[r2SCAN] WVO4 (P-421m): lattice constant a = 4.712 Å, lattice constant c = 5.590 Å, density = 7.994 g/cm³, mean distance to the nearest neighbour = 1.917 Å, shortest distance between two atoms = 1.875 Å